Calculated properties

[SevenNet-l3i5 (machine-learned potential)] ordered Sn₀.₁₂₅Si₀.₃₇₅Ge₀.₅ in R3m: V/N = 23.6 Å^3/atom
[PET-OMAD-S (machine-learned potential)] SnTiO3 in Amm2, at 5 GPa: V/N = 11.9 Å^3/atom